Computed values

Task: estimate the rev-vdW-DF2 result for the reaction SiI3CH3* → SiI2CH3* + I* on Mo/Si-terminated tetragonal MoSi2(110) (remark: the saddle has no imaginary mode on a rigid slab; the barrier may be too low, as DFT didn't follow the whole path; an earlier saddle may be higher).
Answer: Si-I distance in the transition state (breaking bond) 3.70 Å, net Bader charge on the adsorbate in the transition state -0.71 e and zero-point correction to the forward barrier -0.01 eV

Task: estimate the rev-vdW-DF2 result for SiHI2(ads) → SiHI(ads) + I(ads) on CoSi2(110) with mixed Co/Si termination.
Answer: Si-I distance in the transition state (breaking bond) 2.75 Å, magnitude of the transition state's imaginary frequency (rigid slab) 5 cm-1, net Bader charge on the adsorbate in the transition state -0.05 e and zero-point correction to the forward barrier -0.01 eV